Computed values

Li4Ni5Al11 (space group I4/m, No. 87) by GGA-PBE → density 3.98 g/cm³, energy above competing phases 43 meV/atom, cohesive energy 3.81 eV/atom, states at Fermi level 0.18 per eV per atom
CaZr2Zn6 (space group P6/mmm, No. 191) by GGA-PBE → density 5.99 g/cm³, energy above competing phases -23 meV/atom, cohesive energy 2.65 eV/atom, states at Fermi level 0.40 per eV per atom
Mg2NiH4 (space group C2/m, No. 12) by r²SCAN → density 2.87 g/cm³, energy above competing phases 21 meV/atom, cohesive energy 2.76 eV/atom [experiment: Mg2NiH4 (C2/c): density 2.72 g/cm³]
Pb2Th5O12 (space group C2/m, No. 12) by GGA-PBEsol → density 9.60 g/cm³
LiOsO2F2 (space group P21212, No. 18) by r²SCAN → density 7.00 g/cm³, energy above competing phases 18 meV/atom, cohesive energy 4.85 eV/atom
La2MnFeO6 (space group P21/c) by r²SCAN → density 6.65 g/cm³, energy above competing phases 22 meV/atom, cohesive energy 6.16 eV/atom
Ba4Co2S4I5 (space group I4/m, No. 87) by r2SCAN+rVV10 → density 4.94 g/cm³, energy above competing phases -2 meV/atom, cohesive energy 4.27 eV/atom
PSeS (space group Fdd2, No. 43) by r²SCAN → density 2.88 g/cm³, energy above competing phases 99 meV/atom, cohesive energy 3.01 eV/atom
PdPtSe2 (space group Pmmm, No. 47) by r²SCAN → density 8.76 g/cm³, energy above competing phases 25 meV/atom, cohesive energy 4.08 eV/atom, states at Fermi level 0.10 per eV per atom
Rb2Mn6Se7 (space group C2/m, No. 12) by GGA-PBE → density 3.86 g/cm³, energy above competing phases -17 meV/atom, cohesive energy 3.58 eV/atom
YNi4In (space group F-43m) by r²SCAN → density 8.53 g/cm³, energy above competing phases -23 meV/atom, cohesive energy 4.55 eV/atom, states at Fermi level 0.68 per eV per atom
Li3FeAl2O6 (space group C2/m, No. 12) by r2SCAN+U → density 3.73 g/cm³, energy above competing phases 22 meV/atom
Mg2Rh3Bi (space group Immm, No. 71) by r²SCAN → density 9.80 g/cm³, cohesive energy 4.09 eV/atom, states at Fermi level 0.41 per eV per atom
Cs2GdYCl6 (space group Fm-3m, No. 225) by r²SCAN → density 3.83 g/cm³, energy above competing phases 131 meV/atom, cohesive energy 3.98 eV/atom, states at Fermi level 0.47 per eV per atom
Mn5P2Se2 (space group Pccm, No. 49) by r²SCAN → density 4.30 g/cm³, cohesive energy 3.81 eV/atom
Na5P3O10 (space group C2/c, No. 15) by r²SCAN → density 2.59 g/cm³, energy above competing phases 7 meV/atom, cohesive energy 4.86 eV/atom [experiment: Na5P3O10 (phase not stated): density 2.55 g/cm³]